r2SCAN+rVV10 gives a wurtzite Al0.67Sc0.33N(0001) film sandwiched between Ti-terminated TiN(111) electrodes under short-circuit conditions (ferroelectric: 16 cation layers, single domain, ordering: zigzag minority-cation chains, electrodes: rock-salt TiN strained to the ferroelectric, interfaces: abrupt) (remark: not checked against measurements) a mean out-of-plane polar cation-anion offset in the bulk of 0.50 Å.
r2SCAN+rVV10 gives WZ Ga0.67Sc0.33N(0001) between (0001)-oriented titanium plates with no voltage across them (8 cation monolayers, zigzag-chain minority-cation order, hcp Ti epitaxially strained to the film, single-domain state) (remark: not checked against measurements) a mean out-of-plane polar cation-anion offset in the bulk of 0.58 Å.